Computed values

Au3Si [Pmmn]
functional: r2SCAN meta-GGA
average atomic basin volume of gold from Bader analysis: 19.5 Å^3
average atomic basin volume of silicon from Bader analysis: 12.1 Å^3

Zr₆CBr₁₂ [R-3]
functional: r²SCAN+rVV10
average atomic basin volume of zirconium from Bader analysis: 14.4 Å^3
average atomic basin volume of carbon from Bader analysis: 15.1 Å^3
average atomic basin volume of bromine from Bader analysis: 33.0 Å^3

Fe5Zn2Ga [I4/mmm]
functional: r2SCAN meta-GGA
average atomic basin volume of iron from Bader analysis: 12.1 Å^3
average atomic basin volume of zinc from Bader analysis: 12.7 Å^3
average atomic basin volume of gallium from Bader analysis: 13.2 Å^3

Sr₂CuGe₂ [C2/m]
functional: r2SCAN meta-GGA
average atomic basin volume of strontium from Bader analysis: 20.5 Å^3
average atomic basin volume of copper from Bader analysis: 21.5 Å^3
average atomic basin volume of germanium from Bader analysis: 32.2 Å^3

LiErSe₂ [R-3m]
functional: r2SCAN meta-GGA
average atomic basin volume of lithium from Bader analysis: 4.1 Å^3
average atomic basin volume of erbium from Bader analysis: 15.3 Å^3
average atomic basin volume of selenium from Bader analysis: 35.6 Å^3

LaRu₂ [P6₃/mmc]
functional: r2SCAN meta-GGA
average atomic basin volume of lanthanum from Bader analysis: 19.3 Å^3
average atomic basin volume of ruthenium from Bader analysis: 18.6 Å^3

KNa₃H₄ [I4/mmm]
functional: r2SCAN meta-GGA
average atomic basin volume of potassium from Bader analysis: 20.8 Å^3
average atomic basin volume of sodium from Bader analysis: 10.6 Å^3
average atomic basin volume of hydrogen from Bader analysis: 19.2 Å^3

Zn₂Mn₃O₈ [P6₃mc]
functional: r²SCAN+U
average atomic basin volume of zinc from Bader analysis: 9.4 Å^3
average atomic basin volume of manganese from Bader analysis: 6.8 Å^3
average atomic basin volume of oxygen from Bader analysis: 11.7 Å^3

hexagonal ZrO
functional: r2SCAN meta-GGA
average atomic basin volume of zirconium from Bader analysis: 15.2 Å^3
average atomic basin volume of oxygen from Bader analysis: 10.5 Å^3

Rb₂PtAs₂ [Cmcm]
functional: r²SCAN+rVV10
average atomic basin volume of rubidium from Bader analysis: 28.9 Å^3
average atomic basin volume of platinum from Bader analysis: 24.9 Å^3
average atomic basin volume of arsenic from Bader analysis: 33.4 Å^3

CoSCl [Pmmn]
functional: r²SCAN+rVV10
average atomic basin volume of cobalt from Bader analysis: 9.0 Å^3
average atomic basin volume of sulfur from Bader analysis: 18.1 Å^3
average atomic basin volume of chlorine from Bader analysis: 25.8 Å^3

Cu2AuF8 [P-1]
functional: r²SCAN+U+rVV10
average atomic basin volume of copper from Bader analysis: 7.8 Å^3
average atomic basin volume of gold from Bader analysis: 16.2 Å^3
average atomic basin volume of fluorine from Bader analysis: 13.5 Å^3

SrMg₃TiN₄ [Cm]
functional: r2SCAN meta-GGA
average atomic basin volume of strontium from Bader analysis: 17.2 Å^3
average atomic basin volume of magnesium from Bader analysis: 5.3 Å^3
average atomic basin volume of titanium from Bader analysis: 8.8 Å^3
average atomic basin volume of nitrogen from Bader analysis: 19.7 Å^3

HfNiAl2 [P4/mmm]
functional: r2SCAN meta-GGA
average atomic basin volume of hafnium from Bader analysis: 17.4 Å^3
average atomic basin volume of nickel from Bader analysis: 19.5 Å^3
average atomic basin volume of aluminum from Bader analysis: 11.6 Å^3

Ti₂Co₅GaB₂ [P4/mbm]
functional: r2SCAN meta-GGA
average atomic basin volume of titanium from Bader analysis: 9.1 Å^3
average atomic basin volume of cobalt from Bader analysis: 11.7 Å^3
average atomic basin volume of gallium from Bader analysis: 12.2 Å^3
average atomic basin volume of boron from Bader analysis: 7.8 Å^3

BaCa₂Ga₂Al₃ [P6₃/mmc]
functional: r2SCAN meta-GGA
average atomic basin volume of barium from Bader analysis: 28.9 Å^3
average atomic basin volume of calcium from Bader analysis: 15.3 Å^3
average atomic basin volume of gallium from Bader analysis: 34.8 Å^3
average atomic basin volume of aluminum from Bader analysis: 21.7 Å^3

SrSnBi₄ [C2/m]
functional: r²SCAN+rVV10
average atomic basin volume of strontium from Bader analysis: 22.2 Å^3
average atomic basin volume of tin from Bader analysis: 30.1 Å^3
average atomic basin volume of bismuth from Bader analysis: 37.4 Å^3

Ag₆RhF₈ [R-3m]
functional: r2SCAN meta-GGA
average atomic basin volume of silver from Bader analysis: 17.8 Å^3
average atomic basin volume of rhodium from Bader analysis: 11.5 Å^3
average atomic basin volume of fluorine from Bader analysis: 11.8 Å^3

BaTiNiP₂ [I-4m2]
functional: r2SCAN meta-GGA
average atomic basin volume of barium from Bader analysis: 25.9 Å^3
average atomic basin volume of titanium from Bader analysis: 10.2 Å^3
average atomic basin volume of nickel from Bader analysis: 14.4 Å^3
average atomic basin volume of phosphorus from Bader analysis: 25.2 Å^3

Rb₂UGeTe₄ [P2/m]
functional: r²SCAN+rVV10
average atomic basin volume of rubidium from Bader analysis: 30.0 Å^3
average atomic basin volume of uranium from Bader analysis: 23.2 Å^3
average atomic basin volume of germanium from Bader analysis: 21.2 Å^3
average atomic basin volume of tellurium from Bader analysis: 46.8 Å^3

C16H14O2 [P21]
functional: r²SCAN+rVV10
average atomic basin volume of carbon from Bader analysis: 10.6 Å^3
average atomic basin volume of hydrogen from Bader analysis: 6.3 Å^3
average atomic basin volume of oxygen from Bader analysis: 16.3 Å^3

ScMn4As2 [P42/mnm]
functional: r2SCAN meta-GGA
average atomic basin volume of scandium from Bader analysis: 12.0 Å^3
average atomic basin volume of manganese from Bader analysis: 13.0 Å^3
average atomic basin volume of arsenic from Bader analysis: 22.0 Å^3

HfTi₂NiRh₂Al₃ [Amm2]
functional: r2SCAN meta-GGA
average atomic basin volume of hafnium from Bader analysis: 13.5 Å^3
average atomic basin volume of titanium from Bader analysis: 10.4 Å^3
average atomic basin volume of nickel from Bader analysis: 24.1 Å^3
average atomic basin volume of rhodium from Bader analysis: 25.2 Å^3
average atomic basin volume of aluminum from Bader analysis: 9.4 Å^3

La₃Fe₁₃B₂ [P6/mmm]
functional: r2SCAN meta-GGA
average atomic basin volume of lanthanum from Bader analysis: 20.0 Å^3
average atomic basin volume of iron from Bader analysis: 14.0 Å^3
average atomic basin volume of boron from Bader analysis: 9.9 Å^3

Ti₃MoIr₂ [Cmmm]
functional: r2SCAN meta-GGA
average atomic basin volume of titanium from Bader analysis: 9.2 Å^3
average atomic basin volume of molybdenum from Bader analysis: 18.4 Å^3
average atomic basin volume of iridium from Bader analysis: 21.9 Å^3

Sr₃RhCu₃ [C2/m]
functional: r2SCAN meta-GGA
average atomic basin volume of strontium from Bader analysis: 22.0 Å^3
average atomic basin volume of rhodium from Bader analysis: 27.8 Å^3
average atomic basin volume of copper from Bader analysis: 27.1 Å^3

LiFeO₂ [Pna2₁]
functional: r²SCAN+U
average atomic basin volume of lithium from Bader analysis: 3.0 Å^3
average atomic basin volume of iron from Bader analysis: 9.4 Å^3
average atomic basin volume of oxygen from Bader analysis: 15.8 Å^3

Ni₉ZnSi₂ [P4/mmm]
functional: r2SCAN meta-GGA
average atomic basin volume of nickel from Bader analysis: 10.6 Å^3
average atomic basin volume of zinc from Bader analysis: 10.4 Å^3
average atomic basin volume of silicon from Bader analysis: 10.7 Å^3

HfPdCuAl [F-43m]
functional: r2SCAN meta-GGA
average atomic basin volume of hafnium from Bader analysis: 13.3 Å^3
average atomic basin volume of palladium from Bader analysis: 22.4 Å^3
average atomic basin volume of copper from Bader analysis: 16.1 Å^3
average atomic basin volume of aluminum from Bader analysis: 10.3 Å^3

Y₅IrTe₄ [I4/mmm]
functional: r²SCAN+rVV10
average atomic basin volume of yttrium from Bader analysis: 16.8 Å^3
average atomic basin volume of iridium from Bader analysis: 37.1 Å^3
average atomic basin volume of tellurium from Bader analysis: 39.6 Å^3

NaCoNbSe₃ [P2₁/m]
functional: r2SCAN meta-GGA
average atomic basin volume of sodium from Bader analysis: 9.8 Å^3
average atomic basin volume of cobalt from Bader analysis: 12.5 Å^3
average atomic basin volume of niobium from Bader analysis: 13.6 Å^3
average atomic basin volume of selenium from Bader analysis: 29.9 Å^3

LaIrAuAl₅ [Imm2]
functional: r2SCAN meta-GGA
average atomic basin volume of lanthanum from Bader analysis: 22.7 Å^3
average atomic basin volume of iridium from Bader analysis: 39.0 Å^3
average atomic basin volume of gold from Bader analysis: 35.5 Å^3
average atomic basin volume of aluminum from Bader analysis: 10.8 Å^3